Magnéli phase Ti₆O₁₁ by r2SCAN+U → formation energy -3.26 eV/atom; vs measured: formation enthalpy = -5248.1 kJ/mol (298 K)
tetragonal Li₂YGe₂ (#139) by r2SCAN meta-GGA → formation energy -0.65 eV/atom